First-principles data

Compound  Case  Method  Remark  Result
clean GaN(10-10)  ordered monolayer of the sulfonic acid C12H26O3S (R-SO3H → RSO3* + H*, R = dodecyl, H* on a surface anion), molecular coverage 2.43 nm⁻², 2 per periodic cell  rev-vdW-DF2  this kind of calculation missed its lab check; such changes were mostly too negative  work function change upon coating (vacuum level shift, no band bending) -0.48 eV
bare rutile SnO2(110)  ordered monolayer of the thiol C11H24S (R-SH → RS* + H*, R = undecyl, H* on a surface anion), 2.33 molecules per nm², 1 per cell  r2SCAN+rVV10 on rev-vdW-DF2 geometries  this kind of calculation missed its lab check; sensitive to the slab's thickness; such changes were mostly too negative  work function change upon coating (vacuum level shift, no band bending) -1.15 eV
clean AlN(10-10)  ordered monolayer of the carboxylic acid C13H10O2 (R-COOH → RCOO* + H*, R = biphenyl-4-yl, H* on a surface anion), molecular coverage 4.32 nm⁻², 2 per periodic cell  optB88-vdW on rev-vdW-DF2 geometries  this kind of calculation missed its lab check; such changes were mostly too negative  work function change upon coating (vacuum level shift, no band bending) -1.41 eV
clean monoclinic ZrO₂(001)  ordered monolayer of the thiol C8H18S (R-SH → RS* + H*, R = octyl, H* on a surface anion), molecular coverage 3.73 nm⁻², 1 per periodic cell  BEEF-vdW on rev-vdW-DF2 geometries  this kind of calculation missed its lab check; such changes were mostly too negative; the surface may rebuild to a lower form  work function change upon coating (vacuum level shift, no band bending) -0.98 eV
bare (1-102) surface of α-Al₂O₃  ordered monolayer of the sulfonic acid C10H5F17O3S (R-SO3H → RSO3* + H*, R = 1H,1H,2H,2H-perfluorodecyl, H* on a surface anion), molecular coverage 2.05 nm⁻², 1 per periodic cell  r2SCAN+rVV10 on rev-vdW-DF2 geometries  this kind of calculation missed its lab check; such changes were mostly too negative  work function change upon coating (vacuum level shift, no band bending) 0.12 eV
Si(111), with one OH on each top Si atom  ordered monolayer of the aminosilane C12H29NSi (O-H* + R-SiMe2(NMe2) → O-SiMe2R* + HNMe2, R = octyl), molecular coverage 2.23 nm⁻², 2 per periodic cell  r2SCAN+rVV10 on rev-vdW-DF2 geometries  this kind of calculation missed its lab check; such changes were mostly too negative  work function change upon coating (vacuum level shift, no band bending) -0.06 eV
bare Rh(111) substrate  ordered monolayer of the alcohol C4H10O (R-OH → RO* + ½ H2, R = butyl), molecular coverage 4.02 nm⁻², 1 per periodic cell  optB88-vdW on rev-vdW-DF2 geometries  this kind of calculation missed its lab check; such changes were mostly too negative; noisy by about 0.05 eV  overlayer-induced change in work function ΔW -2.01 eV
bare Pt(111)  ordered monolayer of the alkyne C8H6 (R-C≡CH → RCC* + ½ H2, R = phenyl), 3.75 molecules per nm², 1 per cell  r2SCAN+rVV10 on rev-vdW-DF2 geometries  this kind of calculation missed its lab check; such changes were mostly too negative  overlayer-induced change in work function ΔW -2.45 eV
bare Au(111) substrate  ordered monolayer of the thiol C11H24OS (R-SH → RS* + ½ H2, R = 11-hydroxyundecyl), molecular coverage 4.58 nm⁻², 1 per periodic cell  r2SCAN+rVV10 on rev-vdW-DF2 geometries  this kind of calculation missed its lab check; without the metal adatoms that real thiolates bind; such changes were mostly too negative; without the herringbone reconstruction  overlayer-induced change in work function ΔW -1.86 eV
bare (010) facet of the β polymorph of Ga₂O₃  ordered monolayer of the carboxylic acid C9H18O2 (R-COOH → RCOO* + H*, R = octyl, H* on a surface anion), molecular coverage 2.91 nm⁻², 2 per periodic cell  BEEF-vdW on rev-vdW-DF2 geometries  this kind of calculation missed its lab check; such changes were mostly too negative  work function change upon coating (vacuum level shift, no band bending) -1.48 eV
bare anatase TiO2(101)  ordered monolayer of the thiol C6H5F9S (R-SH → RS* + H*, R = 1H,1H,2H,2H-perfluorohexyl, H* on a surface anion), 2.58 molecules per nm², 1 per cell  BEEF-vdW on rev-vdW-DF2 geometries  this kind of calculation missed its lab check; such changes were mostly too negative; protons moved, so the layer isn't quite the equation's product  work function change upon coating (vacuum level shift, no band bending) -0.58 eV